Simulation summary

[r²SCAN on HSE06 geometries] 4H-SiC [P63mc], Ti on Si's site next to interstitial H, 4H polytype, charge 0, spin 1/2, on the quasi-cubic site of Si, about Cs symmetry, nucleus: Si with 4 C at 1.83 to 1.90 Å, 3.16 Å from the atom with the most spin, mean of 2 alike (remark: this charge is never the stable one; the isotropic part lacks core polarization): A_iso(²⁹Si) = -12.7 MHz, b(²⁹Si) (A∥ = a + 2b) = -0.84 MHz